First-principles data

Q: What does MACE-MPA-0 (machine-learned potential) give for trigonal NaLiSc$_{2}$S$_{4}$ [P3m1] (superlattice with 1/1 periodicity)?
A: The cell volume per atom is 19.7 Å³/atom.

Task: estimate the r2SCAN-L result for hexagonal YAgGe [P6$_{3}$/mmc].
Answer: electronic density of states near the Fermi level (within about 0.4 eV) 0.326 states/eV per atom

Task: estimate the PET-OMat-S+D3(BJ) (machine-learned potential) result for orthorhombic CuAgP$_{2}$N$_{4}$ [P222$_{1}$] (superlattice with 2/2 periodicity).
Answer: B$_{0}$ 191 GPa

Q: What does HSE06 give for GdLuO3 [P-3m1] (2 + 2 superlattice)?
A: The highest spin moment of any atom is 6.841 Bohr magnetons.

Task: estimate the HSE06 result for tetragonal MnFeAl$_{4}$ [P4/mmm].
Answer: electronic density of states near the Fermi level (within about 0.4 eV) 0.074 states/eV per atom, degree of spin polarisation around E$_{F}$ -78.98 % and highest spin moment of any atom 1.526 Bohr magnetons

Task: estimate the PBEsol result for tetragonal Co$_{3}$Pt [I4/mmm].
Answer: B$_{0}$ 242 GPa

Q: What does MACE-MPA-0 (machine-learned potential) give for monoclinic NbMoAs$_{4}$ [P2/c] (superlattice with 2/2 periodicity)?
A: The B$_{0}$ is 144 GPa.

Task: estimate the PBEsol result for orthorhombic Hf$_{2}$Sc$_{4}$CuAu [Pmmm] (superlattice with 1/1 periodicity).
Answer: enthalpy of formation -0.25 eV/atom

Q: What does r2SCAN give for tetragonal Y$_{6}$HfTiO$_{2}$ [P4/mmm] (superlattice with 1/1 periodicity) (remark: doubtful: the cells may be in different spin or electronic states, so their differences needn't come from the stated change)?
A: The electronic density of states near the Fermi level (within about 0.4 eV) is 1.127 states/eV per atom.

Task: estimate the r2SCAN result for BaSrCu2Si4 [C2/m] (2 + 2 superlattice).
Answer: electronic density of states near the Fermi level (within about 0.4 eV) 0.363 states/eV per atom

Q: What does PET-OMat-S (machine-learned potential) give for cubic MgCoNiIn [F-43m]?
A: The speed of sound (longitudinal, polycrystalline) is 4.862 km s⁻¹, the transverse acoustic velocity v$_{T}$ in polycrystalline form is 2.512 km s⁻¹ and the elastic Debye temperature θ$_{D}$ is 343.0 K.

Q: What does PBEsol give for monoclinic Ti$_{4}$Zn$_{2}$ON [C2/m] (superlattice with 2/2 periodicity)?
A: The enthalpy of formation is -1.33 eV/atom.

Q: What does PET-OMat-S (machine-learned potential) give for Ti4In [Immm]?
A: The G$_{VRH}$ is 37.22 GPa, the E$_{Hill}$ is 99.16 GPa, the ν (Hill average) is 0.332, the speed of sound (longitudinal, polycrystalline) is 5.153 km s⁻¹, the transverse acoustic velocity v$_{T}$ in polycrystalline form is 2.583 km s⁻¹ and the elastic Debye temperature θ$_{D}$ is 327.7 K.

Task: estimate the PET-MAD-S 1.6 (machine-learned potential) result for WC-type zirconium monotelluride.
Answer: enthalpy of formation -1.06 eV/atom

Task: estimate the optB88-vdW result for tetragonal Hf$_{3}$Ru$_{2}$Ir [P4/mmm].
Answer: calculated band gap 0.00 eV

Q: What does r2SCAN give for monoclinic Ga$_{4}$P$_{2}$SbAs [Pm] (superlattice with 2/2 periodicity)?
A: The hole eff. mass (directional harmonic avg.) is 0.192 m₀.